Crystal; System; Functional; Remark; Calculated energy band gap (counting any defect levels) [eV]
antipolar orthorhombic Pbca Hf₀.₅Zr₀.₅O₂ with a magnesium cation fraction of 3.12% and a compensating oxygen-vacancy concentration of 1.56% of O sites; coherent with the (111) plane of the polar phase at -1% biaxial strain, in its own most stable orientation, one SQS supercell (Zr₁₆Hf₁₅MgO₆₃); DFT (r2SCAN); not checked against measurements; 4.36
layered hexagonal GaN doped with 8.33 cat% Gd, held flat; in-plane lattice fixed to that of wurtzite (0001) at +1% biaxial strain, one Ga₄₄Gd₄N₄₈ special quasirandom structure; HSE06 on r2SCAN+rVV10 geometries; "this method missed its lab check; 4f levels left out"; 2.87
ZrO₂, antipolar o-phase (Pbca), Sn on 6.25% of cation sites, 3.12% of O sites vacant and uncompensated; unstressed, disorder represented by a single Zr₃₀Sn₂O₆₂ quasirandom cell; DFT-LDA; not checked against measurements; 2.44
tetragonal (P42/nmc) ZrO2 with La on 6.25% of the cation sites and compensating vacancies on 1.56% of the O sites; clamped to the polar phase's (111) plane at -3% biaxial strain, in its own lowest orientation, one quasi-random Zr30La2O63 cell; DFT (PBEsol); "not checked against measurements; the tetragonal cell is distorted, and is tetragonal only on average"; 3.83